DFT results

Calculations on a substrate-free HfO2 film with a thickness of 8 cation layers, cut parallel to the (101) plane of the polar Pca21 crystal (polar axis: c, biaxial strain: +1.5%, adsorbates: none) with one-shot HSE06 on r2SCAN+rVV10 orbitals and geometries (remark: this method missed its lab check; it may have no barrier to the lower form; only metastable; the k-mesh can miss a band edge) yield a bulk-based ionization potential (IP) of the positive polar face of 6.41 eV and an ionization energy from the bulk VBM at the negative polar surface of 8.52 eV.

With one-shot HSE06 on r2SCAN+rVV10 orbitals and geometries, we obtain for a free-standing (-111) film of 5 cation layers cut from monoclinic (P21/c) ZrO2 (at -3% biaxial strain, bare) (remark: not checked against measurements; the k-mesh can miss a band edge) an average ionization potential of the two surfaces of 7.91 eV, a mean electron affinity of the two faces of 2.60 eV and a computed band gap Eg (counting any surface states) of 5.3 eV.

Calculations on a substrate-free Hf0.5Zr0.5O2 film with a thickness of 8 cation layers, cut parallel to the (101) plane of the polar Pca21 crystal (c-axis polarization, plane-by-plane Hf/Zr alternation, top and bottom each with 2 × (2 F in place of one O) per 37 Å² cell) with r2SCAN+rVV10 (remark: the same calculation in HSE06 missed its lab check; it may have no barrier to the lower form; only metastable; the k-mesh can miss a band edge) yield a bulk-based ionization potential (IP) of the positive polar face of 7.95 eV and an ionization energy from the bulk VBM at the negative polar surface of 9.76 eV.